Calculated properties

monoclinic titanium tritelluride (No. 11); r2SCAN+rVV10; cell volume per atom 27 Å³/atom
tetragonal B2S2Se (No. 109); DFT-HSE06; calculated E_g^dir 3.00 eV
trigonal Al4Ca3Co2Si7(01-13) (No. 164), no spin; DFT-r2SCAN; γ_surf 1.0 J/m²
tetragonal Cl2I2Rb2Yb (No. 139); r2SCAN+rVV10; E_form -2.1 eV atom⁻¹
hexagonal Au5K (No. 191); DFT-r2SCAN; ρ 13.26 g/cc; cohesion energy 3.24 eV atom⁻¹; N(E_F) 0.221 per eV per atom
NdNiIn (P-62m); DFT-r2SCAN; ρ 8.23 g/cc; E_compound − E_competing phases 0 meV per atom; N(E_F) 0.97 per eV per atom
hexagonal CaCo3P4Tc3(0001) (No. 187); RPBE; RPBE activation energy for N2 dissociation from the gas phase 0.14 eV; RPBE energy barrier for N2 dissociation from the molecularly adsorbed state 0.71 eV; ΔE_ads of undissociated N2 at the RPBE level -1.39 eV; final-state energy E_FS for N2 dissociation (adjacent fragments, RPBE) -2.10 eV
strained Si:Al (N_Al = 9×10¹⁴ cm⁻³, ε = +0.36%); effective-mass theory with HSE06 parameters and dopant level (remark: the next with an even envelope); energy separation to the next level 26.3 meV
trigonal AlF6LiMg (No. 149); r2SCAN, with faces that PET-OMat relaxed and DFT didn't; nanoparticle formation energy at a size of 5 nm, from slabs relaxed only with a machine-learned interatomic potential -3.655 eV atom⁻¹
monoclinic Ba16Mn16O41 (No. 12); r2SCAN+U; E_form -2.5 eV atom⁻¹
AlPO4 (framework type CAN) at T = 325 K and p = 3 bar, CF4 alone; our DFT code (PBE-D4); negative of the adsorption enthalpy 35.4 kJ mol⁻¹; barrier for diffusion through the framework 0.170 RT; log10 of the Henry coefficient K_H in mol/(kg bar) 1.45
Heusler Ga2IrLi; DFT-PBE; E_form -0.5 eV atom⁻¹
tetragonal Bi2La(112) (No. 139); r2SCAN+rVV10; γ_surf 0.6 J/m²
(CH3)2PH on a Si–Ge dimer of Si(100) at +2% strain; PySCF (PBE-D3); binding energy for nondissociative adsorption 1.69 eV; H-transfer barrier 0.680 eV; E_bind (dissociative adsorption) 2.25 eV; exothermicity of the dissociation step 0.559 eV
HfO2: monoclinic HfO2 with 1 Cu, 1 F and 1 H added, and 1 O removed, in charge state +1, structure 37d7fc; our DFT code (PBEsol); ΔE vs. initial structure -0.58 eV
monoclinic AuNSr(11-2) (No. 12); r2SCAN+rVV10; γ_surf 0.6 J/m²
trigonal Cl3LiMg (No. 162); r2SCAN+rVV10; ρ 2.05 g/cc; cohesion energy 3.58 eV atom⁻¹
cubic CeRh (No. 221); DFT-PBE; net magnetization 0.3 μ_B/atom
CsScRh5As2 (P4/mmm), (001) surface; DFT-PBE; γ_surf 0.2 J/m²
rhombohedral thallium(III) chloride (No. 167); DD-r2SCANH with spin-orbit coupling; E_g^dir − E_g (DD-r2SCANH) 0.01 eV
rhombohedral Ba2Pd2Sr (No. 148); DFT-r2SCAN; E_form -0.5 eV atom⁻¹
InAs incorporating 47% GaAs and 10^19.3 zinc atoms per cm³, grown at 850 °C with anion share 0.2 under a hydrogen pressure of 10^−1 bar and subsequently heat-treated at 400 °C; VASP (PBEsol) (remark: in holes, at the solubility limit); log10 doping limit (cm⁻³) 20.46
orthorhombic Ni6SnTa (No. 25); DFT-r2SCAN; ρ 11.05 g/cc; E_compound − E_competing phases 53 meV per atom; cohesion energy 5.08 eV atom⁻¹; N(E_F) 0.60 per eV per atom
monoclinic Na2O6SnTe (No. 14); G₀W₀@r2SCAN; quasi-particle gap from single-shot GW 3.79 eV
Li2Ce4N4S3 (R-3m); r2SCAN+rVV10; E_form -1.9 eV atom⁻¹
ScGaN2 (Pmc21), (110) surface; DFT-r2SCAN; ionisation potential (IP) with the slab's exchange-correlation functional 4.79 eV; electron affinity calculated with the slab's functional 1.89 eV
orthorhombic AgBaTe3Y (No. 63); DFT-HSE06; calculated E_g^dir 1.68 eV
orthorhombic As2PdSr2 (No. 71); DFT-r2SCAN; cell volume per atom 25 Å³/atom
orthorhombic cobalt sulfarsenide (No. 31); DFT-HSE06; calculated band gap E_g 0.8 eV [measured: CoAsS (cobaltite, Pca21): band gap 0.75 eV (298 K)]
ThRhSbP (P4/nmm); DFT-PBEsol; calculated band gap E_g 0.0 eV
tetragonal CeNi2Si2 (No. 139); DFT-r2SCAN; maximum magnetic moment on an individual atom 0.51 μB; spontaneous magnetization 0.08 T; absolute spin polarisation at the Fermi level 7 %; energy change from FM to the most stable non-FM ordering 4 meV per magnetic atom
ZnO grown in a hydrogen ambient (10^0 bar, 1300 °C, anion share 0.85) with Li at a doping level of 10^19 cm⁻³ and given a post-growth anneal at 800 °C; VASP (PBEsol) (remark: hydrogen from H2 or its compound with the anion, whichever gives it the lower chemical potential); Fermi energy at 300 K 0.131 eV; acceptor level above the valence band maximum 0.234 eV; log₁₀ of the concentration of compensating charges in cm⁻³ 14.65; solid solubility as log10(atoms/cm³) 21.44; μ − μ_sat -1.10 eV